First-principles data

A (110) slab of antiperovskite La₃InN was studied in DFT (r2SCAN), where its WF equals 2.22 eV.
A (0001) slab of SnTaN₂ in No. 194 was studied in DFT (r2SCAN), where its WF equals 4.04 eV.
The (10-16) surface of Co4SiSb2 in P63/mmc was studied in DFT (r2SCAN), where its WF equals 4.65 eV.
The (21-30) surface of NiZn3 in P63/mmc (no spin) was studied in DFT (r2SCAN), where its WF equals 4.32 eV.
Within DFT (r2SCAN), a (041) slab of Tc₂NiRu in No. 63 (spin polarization neglected) is found to have a WF of 4.90 eV.
Within DFT (r2SCAN), a (010) slab of Pd₃Pb₃Bi₄ in No. 63 is found to have a WF of 3.69 eV.
The (110) surface of TaPd12 in Im-3 was studied in DFT (r2SCAN), where its WF equals 4.74 eV.
A (100) slab of CsCa₃Pt in No. 14 was studied in DFT (r2SCAN), where its WF equals 2.02 eV.
A (010) slab of WB₂ in No. 59 was studied in DFT (r2SCAN), where its WF equals 4.64 eV.
Within DFT (r2SCAN), a (112̄0) slab of CaThPd₆B in No. 160 is found to have a WF of 4.10 eV.
A (201) slab of LaCuSb₂ in No. 129 was studied in r2SCAN+rVV10, where its WF equals 4.08 eV.
A (013) slab of Zr₆ON₂ in No. 58 was studied in DFT (r2SCAN), where its WF equals 3.40 eV.
Within DFT (r2SCAN), a (0001) slab of KZr₂CO₂ in No. 164 is found to have a WF of 2.60 eV.
Within DFT-PBEsol, a (110) slab of NiRhAl₂ in No. 225 (spin polarization neglected) is found to have a WF of 4.89 eV.
The (11-22) surface of Zr5Ir3C in P63/mcm was studied in DFT (r2SCAN), where its WF equals 3.72 eV.
Within DFT (r2SCAN), a (011̄8) slab of CaYHf₂N₄ in No. 166 is found to have a WF of 1.75 eV.